r2SCAN meta-GGA run on yttrium hafnium nitride (Y2Hf2N3) [C2/m, #12], (100) surface plane, outermost layer a half layer of N, subsurface Y finished: E_surf = 2.27 J m-2
r2SCAN meta-GGA run on NaCaAsO4 [Pnma], (100) surface, ending in Ca over 2 O finished: calculated surface band gap = 3.76 eV
r2SCAN meta-GGA run on CaF2 [Fm-3m], vacancy of Ca next to a vacancy of F (remark: the host may rearrange around v_Ca–v_F(+2); a lower state of v_Ca–v_F(+2) may be missing; the host may rearrange around v_Ca–v_F(+1)) finished: charge-state transition level (2+/+) referenced to the VBM = -0.48 eV
PBE0 run on hexagonal lanthana, defect pair of an O vacancy and an Al dopant on a La site finished: pairing energy (isolated defects minus complex) for Al_La⁰ + V_O²⁺ ⇌ (Al_La-V_O)²⁺ = 0.46 eV, pairing energy (isolated defects minus complex) for Al_La⁰ + V_O⁺ ⇌ (Al_La-V_O)⁺ = 0.33 eV, pairing energy (isolated defects minus complex) for Al_La⁰ + V_O⁰ ⇌ (Al_La-V_O)⁰ = 0.08 eV, pairing energy (isolated defects minus complex) for Al_La⁻ + V_O⁰ ⇌ (Al_La-V_O)⁻ = 0.14 eV